Computed values

When Ca incorporated on the Zr sublattice complexed with a missing O atom (Ca_Zr–v_O) in monoclinic zirconium(IV) oxide (charge +1, spin 1/2, on the O site with 3 Zr at a mean 2.09 Å, about C1 symmetry, nucleus: Ca with 6 O at 2.21 to 2.33 Å, part of the defect, 2.27 Å from the atom with the most spin) is calculated with DFT-HSE06 (remark: this charge is never the stable one; the isotropic part lacks core polarization), the ⁴³Ca Fermi contact coupling is 2.04 MHz and the anisotropic ⁴³Ca hyperfine constant b (A∥ = a + 2b) is -0.67 MHz.

We ran DFT-HSE06 on Ca incorporated on the Al sublattice complexed with Hf incorporated on the Al sublattice (Ca_Al–Hf_Al) in aluminium nitride (charge -1, spin 1/2, about C1 symmetry, nucleus: Ca with 4 N at 2.19 to 2.24 Å, part of the defect, 3.11 Å from the atom with the most spin) (remark: the isotropic part lacks core polarization) and found that its ⁴³Ca Fermi contact coupling is -0.61 MHz and its anisotropic ⁴³Ca hyperfine constant b (A∥ = a + 2b) is -0.94 MHz.